First-principles data

crystal & symmetry & case & method & remark & result \\
\hline
Ti$_2$Al$_5$ & No. 139 & neutral Al on the Ti site ($\mathrm{Al_{Ti}}$), calculated in a cell of 35 atoms & r²SCAN & - & density of electronic states g(E) within roughly 0.4 eV on either side of the Fermi level 0.610 states/eV per atom \\
Nb$_4$AuSiC$_2$ & No. 187 & - & r²SCAN-L & - & density of electronic states g(E) within roughly 0.4 eV on either side of the Fermi level 0.499 states/eV per atom \\
LaCoH6 & R-3m & Ba substituting for La, 1 in 4 & PBEsol & - & energy of substitution 2.80 eV \\
CoTeMoO6 & - & neutral O vacancy (1-fold site) in a sheet, 36-atom cell & r²SCAN & not the ground state; doubtful & electron affinity χ 4.48 eV \\
Ta$_3$Mo & No. 139 & - & TM & - & density of electronic states g(E) within roughly 0.4 eV on either side of the Fermi level 1.080 states/eV per atom \\
Ti$_2$Fe$_2$CoIrIn$_2$ & No. 115 & - & LDA & doubtful: it includes the strain energy of another functional's geometry & energy relative to the composition-weighted average of TiFeIrIn and TiFeCoIn in their F$\bar{4}$3m forms 3.188 meV atom⁻¹ \\
fluorite-type PtIn$_2$ & - & Cd replacing Pt ($\mathrm{Cd_{Pt}}$), dopant: Cd, 12.5% & PBEsol & - & density of electronic states g(E) within roughly 0.4 eV on either side of the Fermi level 0.401 states/eV per atom \\
Hf$_2$MoPt & No. 225 & - & PBEsol & - & density of electronic states g(E) within roughly 0.4 eV on either side of the Fermi level 0.409 states/eV per atom \\
ZrIrAs & No. 44 & - & r²SCAN & - & density of electronic states g(E) within roughly 0.4 eV on either side of the Fermi level 0.378 states/eV per atom \\
La4YSe5 & I4/mmm & Te substituting for Se (next to 6 La), 1 in 25 & mBEEF & doubtful: it includes the strain energy of another functional's geometry & energy of substitution 0.98 eV \\
ScNi$_2$Zn$_{10}$ & No. 2 & neutral Zn vacancy ($\mathrm{V_{Zn}}$) (site 5 of 6), relative to the pure elements, supercell of 26 atoms & HSE06 & doubtful: it includes the strain energy of another functional's geometry & defect formation energy 1.15 eV \\
LaPtBN & P4/nmm & - & rMS-RPBEl & doubtful: it includes the strain energy of another functional's geometry & E$_f$ -1.10 eV/atom \\
Fe$_2$Co$_2$PtNi$_3$ & No. 25 & neutral Fe vacancy ($\mathrm{V_{Fe}}$) (next to 2 Co, 6 Ni and 4 Pt), relative to the pure elements, supercell of 32 atoms & PBEsol & - & defect formation energy 1.53 eV \\
LiInP$_2$O$_7$ (lithium indium pyrophosphate) & No. 4 & Mg replacing Li ($\mathrm{Mg_{Li}}$), 1 in every 6 substituted & PBEsol+D3(BJ) & - & M$_{tot}$ per cell 1 μB; max. atomic spin moment m$_s$ 0.468 μB \\
UIr3 & Pm-3m & (111) surface, 11.6 Å film & MVS & - & work function φ 4.17 eV \\
Pt$_5$PdZn$_2$ & No. 55 & Hg replacing Zn ($\mathrm{Hg_{Zn}}$), 1 in every 8 substituted & r²SCAN+D3(BJ) & - & density of electronic states g(E) within roughly 0.4 eV on either side of the Fermi level 0.777 states/eV per atom \\